DFT results

According to r²SCAN, LuPtSn [P-62m] has a net moment of 0.0 μB/atom.

At the r²SCAN level, Ca2Mg(CO3)3 [C2221] shows a net moment of 0.0 μB/atom.

According to r2SCAN+rVV10, Na2LuS2 [P-3m1] has a net moment of 0.0 μB/atom.

According to r2SCAN+U, Er3Ni2Sb3O14 [C2] (remark: 4f moments left out) has a net moment of 0.0 μB/atom.

At the r²SCAN level, AgZn2Al [R-3m] shows a net moment of 0.0 μB/atom.

At the r²SCAN level, AlF3 [Im-3] shows a net moment of 0.0 μB/atom.

According to r2SCAN+rVV10, erbium orthoborate [P-1] (remark: 4f moments left out) has a net moment of 0.0 μB/atom.

At the GGA-PBEsol level, Ta4OsBeSi2 [I4/mcm] shows a net moment of 0.0 μB/atom.

According to r²SCAN, CsNa2Ge2Cl7 [Fmm2] has a net moment of 0.0 μB/atom.

According to HSE06, CsNbO3 [R-3] has a net moment of 0.0 μB/atom.

At the r2SCAN+rVV10 level, CuInSn2S4 [P21] shows a net moment of 0.0 μB/atom.

At the GGA-PBEsol level, Ba7La6Mg16Au18Te13 [P4/mmm] shows a net moment of 0.0 μB/atom.

According to r²SCAN, CaNi2O4 [P2/c] has a net moment of 0.0 μB/atom.

According to r2SCAN+rVV10, chalcopyrite MgSnP2 has a net moment of 0.0 μB/atom.

At the r2SCAN+rVV10 level, wurtzite mercuric sulfide shows a net moment of 0.0 μB/atom.

According to r2SCAN+U, iron(III) antimonate [Pbcn] has a net moment of 0.0 μB/atom.

At the r²SCAN level, Pb4Cu2Se5 [C2/m] shows a net moment of 0.0 μB/atom.

According to r²SCAN, InGaAl5Sb6As [P1] has a net moment of 0.0 μB/atom.

According to optB86b-vdW, BaPt3Zn2 [Cmmm] has a net moment of 0.0 μB/atom.

According to r2SCAN+U, MnFe2TiO6 [Pna21] has a net moment of 0.0 μB/atom.

According to GGA-PBEsol, Lu4As3Se [Cmmm] has a net moment of 0.0 μB/atom.

According to r²SCAN, Al8Si [I4/mmm] has a net moment of 0.0 μB/atom.

At the r²SCAN level, CoRhSe3 [Pna21] shows a net moment of 0.0 μB/atom.

According to r2SCAN+U, cryolite-type sodium hexafluoromanganate(III) (remark: the magnetic order is undecided) has a net moment of 0.4 μB/atom.